We ran r2SCAN on Cu2Pd2As [C2/c] and found that its formation energy is -0.2 eV per atom.

When Ba8RhAu2 [C2/m] is calculated with r2SCAN+rVV10, the formation energy is -0.3 eV per atom.

When V2NpO6 [C2/m] is calculated with r2SCAN+U, the formation energy is -2.9 eV per atom.

When ZnNiLaCa [Amm2] is calculated with r2SCAN, the formation energy is -0.2 eV per atom.